crystal & space group & case & theory & result \\
\hline
orthorhombic SnSi$_3$CGe$_3$ & Pmm2 & biaxial ε$_∥$ = -2.4%, (001) plane & PET-OMAD-S (machine-learned potential) & volume 18.6 Å³/atom \\
tetragonal KMnF$_3$ & P4/mmm & - & DFT-LDA & magnetic moment per atom 0.00 μB per atom \\